{"compound": "a-InGaZnO4 (cooling rate 270 K/ps)", "system": "In atom (bonded to 6 O at 2.10 to 2.27 Å), pristine, quenched model 2", "method": "HSE06 on r2SCAN geometries", "remark": "such values missed their lab check, which had only other elements; a learned potential made the glass", "C_Q(¹¹⁵In) [MHz]": -201}